DFT results

r²SCAN+rVV10 predicts that P42/nmc tetragonal ZrO₂ containing 6.25% silicon on the metal sites (εxx = εyy = -1% referred to the polar phase's (111) plane, this phase's own lowest-energy orientation, one SQS realization, Zr₃₀Si₂O₆₄) (remark: this method missed its lab check) has an energy above the polar Pca2_1 film of -50.3 meV per formula unit.
HSE06 hybrid DFT predicts that a Pt-for-Ga substitution in zinc-blende gallium arsenide (remark: unreliable, as a larger cell changes the relaxation energy greatly) has an average phonon energy ⟨ħω⟩ for hole trapping at a defect of charge -1 of 21 meV.
r²SCAN+rVV10 gives wz-GaN with a cation-site Sc concentration of 41.7% ((0001) film, -2% epitaxial strain, one Ga₂₈Sc₂₀N₄₈ SQS supercell) (remark: not checked against measurements) a square of the thickness-mode electromechanical coupling factor kt of 5.1 %.
PW6B95-D3(BJ)//ωB97X-D3(BJ) gives the gas-phase ligand exchange TiCl4 + AlH(CH3)2 → TiHCl3 + Al(CH3)2Cl (remark: not checked against measurements) a ΔH_rxn at 298 K of 0.9 kJ/mol.
LAK on r²SCAN geometries gives hexagonal GaN (P63mc) in which Cd substitutes for 2.08% of the Ga (dopant concentration 9.2×10²⁰ cm⁻³) (non-SOC calculation, ordered array of neutral impurities, host at its undoped r2SCAN lattice constants) (remark: not checked against measurements) a total moment μ_tot per dopant of 0.68 μ_B, a Cd magnetic moment of 0.03 μ_B and a magnetic moment on the neighbours of Cd of 0.25 μ_B.
DFT (PBEsol) predicts that Sr-doped anatase TiO₂ with 1 Sr substituting for Ti and 1 oxygen vacancy per 12 formula units (relaxed to zero stress, lowest-energy configuration sampled, SG P1, axes as in ideal anatase, a ≤ b) (remark: not checked against measurements; the anatase cell is partly reconstructed; includes local shifts around the defects) has an average polar displacement of Ti along a of 0.045 Å, a mean Ti polar displacement ⟨ub⟩ of 0.003 Å, an average Ti polar off-centering along c of 0.038 Å and a polarization estimated from nominal ionic charges of 12.1 μC/cm².
PBE0-D3(BJ)/SMD//B3LYP-D4 predicts that Si-Si bond oxidation by peracetic acid in water (Si cluster model SiF₃-Si(SiH₃)₃) (stepwise oxidation mechanism, 3 additional explicit waters, etchant concentration 1 mol/L) (remark: this method missed its lab check; the change with temperature is unreliable) has a log10 of the Eyring rate constant per bond (s⁻¹) at 80 °C and 1 M etchant of 5.7.
r²SCAN+rVV10 gives a free-standing (101) film of 8 cation layers cut from polar orthorhombic (Pca21) HfO2 (polar axis c, 1×2 cell, with 1 × (O²⁻ added on the positive face and O²⁻ taken off on the negative face) per 73 Å² cell) (remark: not checked against measurements) a surface energy (mean of both faces) of 2.17 J m⁻², an excess energy over the monoclinic bulk crystal (space group P21/c) of 660.5 meV per cation, a polymorph energy of the bulk from which the slab was cut, measured from the monoclinic (P21/c) bulk of 44.8 meV per cation, an energy change relative to the bare film per pair of surface charges added (negative = favorable) of -1.831 eV, a ΔE_vac (P+ surface minus P− surface) of 0.63 eV and an ionisation potential shift relative to the clean slab (measured from the bulk valence band maximum, averaged over the two faces) of 0.09 eV.